BiHgSr (space group P63/mmc) was studied in PET-OMAD-S (machine-learned potential), where its second-order elastic constant C11 equals 56.19 GPa, its second-order elastic constant C12 equals 57.34 GPa, its second-order elastic constant C13 equals 14.72 GPa, its second-order elastic constant C33 equals 33.20 GPa and its second-order elastic constant C44 equals 12.63 GPa.